Simulation summary

zircon-type HfSiO$_4$, $\mathrm{Ti_{Hf}}$, net spin 0 μB at charge 0 and 1 μB at charge -1 by DFT-r2SCAN (remark: such values missed their lab check) → emission width at 0 K (electron capture at charge 0) 0.56 eV, emission width at 0 K (hole capture at charge -1) 0.55 eV
Ti on Ta's site in a stack of amorphous Ta2O5 between TiN(001) electrodes with 5.2 more O per nm², 2.6 Å from the electrode's outer plane at interface 1, at a site bonded to 1 N + 6 O, 8.6×10¹³ per cm² by LAK (remark: one site in one model) → number of Bader electrons that the electrode gains from the defect -0.35, Bader charge of the Ti atom 2.37 e
quartz (SiO$_2$) [P3$_2$21], $\mathrm{Te_{O}}$, charge +1, spin 1/2, about C1 symmetry, nucleus: Si with 3 O at 1.59 to 1.60 Å and 1 Te at 2.47 Å, 2.47 Å from the atom with the most spin, mean of 2 alike by DFT-HSE06 (remark: the isotropic part lacks core polarization) → isotropic ²⁹Si hyperfine coupling a 26.7 MHz, axial ²⁹Si hyperfine coupling b (A∥ = a + 2b) 1.21 MHz
GaN (P63mc) with Zr on 2.78% of the Ga sites (1.2×10²¹ cm⁻³), periodic array of neutral dopants, at the undoped r2SCAN lattice, no spin-orbit coupling by TASK on r2SCAN geometries (remark: the same calculation in HSE06 missed its lab check) → calculated change in the band gap on doping (between the host-like band edges) 0.045 eV
GaN, $\mathrm{Ga_{i}}$–$\mathrm{Cd_{Ga}}$ center, in its lowest form at each charge by DFT-HSE06 (remark: not checked against measurements) → transition level above valence band (+2/0) 2.75 eV, pressure coefficient of the transition level's height above the valence band (+2/0) 14 meV/GPa, pressure coefficient of the transition level's depth below the conduction band (+2/0) 24 meV/GPa
adsorbed MoO$_2$I$_2$ on Mo(110) with preadsorbed I at 5.3 atoms/nm², 1.12 nm² cell by r2SCAN+rVV10//rev-vdW-DF2 (remark: the same calculation in rev-vdW-DF2 missed its lab check on clean surfaces; the layer rearranges into a higher form than its reference, and a lower one may exist) → adsorption energy (negative if bound) -3.70 eV
amorphous multicomponent oxide with In, Ga and Zn cations in a mole ratio of 2:1:3, O atom (neighbours Ga at 1.89 Å (which has 4 O), Zn at 1.96 Å (4 O), Zn at 2.07 Å (4 O), In at 2.38 Å (3 O); 3.18 Å from the defect) at an O vacancy (charge 0; the missing O was bonded to 2 In and 2 Zn; nearest metals In at 1.6 Å, Zn at 1.8 Å, In at 2.3 Å, Zn at 2.5 Å and Zn at 3.4 Å) by DFT-r2SCAN (remark: not checked against measurements; a learned potential made the glass; with the core hole its sign may differ) → initial-state O 1s binding-energy shift (relative to its element's mean in the defect-free film) 0.20 eV, initial-state O 1s binding-energy shift (relative to the same atom without the defect) -0.47 eV
C on O's site near the interface of amorphous SiO2 on amorphous InGaZnO4 (model 2), 3.7 Å into the amorphous InGaZnO4 from interface 1 by DFT-HSE06 (remark: one site in one model; shallow levels aren't counted; includes a wider rearrangement of the stack) → stable charge across the gap of amorphous InGaZnO4 6 e
amorphous multicomponent oxide with In, Ga and Zn cations in a mole ratio of 1:3:6, In atom (bonded to 6 O; 3.83 Å from the defect) at an O vacancy (charge +2; the missing O was bonded to 1 Ga and 2 Zn; nearest metals Zn at 2.3 Å, Zn at 2.4 Å, Ga at 2.5 Å, Zn at 2.9 Å and Ga at 3.0 Å) by LAK on r2SCAN geometries (remark: such values missed their lab check, which had only other elements; a learned potential made the glass) → quadrupole coupling C_Q of ¹¹⁵In -233 MHz
ZnO, $\mathrm{Ir_{Zn}}$, charge 0, spin 3/2, about C3v symmetry, nucleus: Ir with 4 O at 2.13 to 2.15 Å, part of the defect and with the most spin by DD-PBE0 on HSE06 geometries (remark: transition-metal guests' couplings missed their lab check; much of the isotropic part may be the PAW potential's error; the PAW potential made test molecules' isotropic parts too large; the orbital term is left out, and may be large; the isotropic part lacks core polarization) → isotropic ¹⁹³Ir hyperfine coupling a -100 MHz
reaction Ni(CH2CHCH2)(Cp)* → Ni(Cp)* + CH2CHCH2* on Ni-terminated δ-Ni2Si(100) (axes b < a < c) by harmonic transition-state theory on r2SCAN+rVV10//rev-vdW-DF2 (remark: the same calculation in rev-vdW-DF2 missed its lab check on barriers; an adsorbate's ring lies on the surface, and has nearly left its metal; the saddle is mainly another motion than the bond's breaking) → log10 of the forward rate constant in s⁻¹ (200 °C) 10.6, log10 of the forward rate constant in s⁻¹ (300 °C) 11.0, log10 of the forward rate constant in s⁻¹ (400 °C) 11.3
rutile TiO2 [P42/mnm], Pt on Ti's site, charge +2, spin 1, about C1 symmetry, nucleus: O with 1 Pt at 1.91 Å and 2 Ti at 2.14 to 2.16 Å, with the most spin, mean of 2 alike by DFT-HSE06 → net p spin on the atom (in its PAW sphere) 0.513 electrons